Calculated properties

[SevenNet-0+D3(BJ) (machine-learned potential)] La2Ti2SiO9 (space group C2/m): E_form = -3.34 eV/atom
[HSE12] Sr2SbBr (space group I41/amd), (101) surface, 17.5 Å film: ionization potential (IP) = 3.38 eV